When perovskite strontium ferrate(IV) is calculated with PBEsol, the DOS within ~0.4 eV of EF is 0.243 states/eV per atom, the spin polarization near the Fermi level is -34.64 % and the maximum local spin moment is 2.658 Bohr magnetons. As measured, SrFeO3 (Pm-3m) has an ordered moment of 2.7 μB (perovskite, for Fe, 77 K, helical spin structure).
When the point defect Ge_Al (site 2 of 2) in D022 niobium trialuminide in I4/mmm (on 1 of 27 sublattice sites) is calculated with r2SCAN, the DOS within ~0.4 eV of EF is 0.154 states/eV per atom.
We ran PBEsol on Ag12Zn3Al in P4/mmm and found that its DOS within ~0.4 eV of EF is 0.293 states/eV per atom.
We ran PBEsol on TiNb4WC4 in P-1 and found that its DOS within ~0.4 eV of EF is 0.413 states/eV per atom.